{"formula": "ordered Ge1.5Si1.5N4", "sg": "R3", "case": "(0001) plane strained biaxially by +1.6%", "xc": "HSE06@PBE", "computed minimum direct band gap [eV]": 4.381}
{"formula": "Sr2TiSnO6", "sg": "I4/m", "xc": "PBEsol0", "computed minimum direct band gap [eV]": 5.191}
{"formula": "Ge2HfTiO6", "sg": "P4/mmm", "xc": "DFT-PBE", "computed minimum direct band gap [eV]": 1.685}
{"formula": "3C-SiC", "sg": "F-43m", "case": "+0.75% biaxial strain in the (110) plane", "xc": "GW (G0W0 from PBE)", "computed minimum direct band gap [eV]": 5.447, "measured": "unstrained SiC (3C, F-43m): smallest direct gap = 6.0 eV (298 K)"}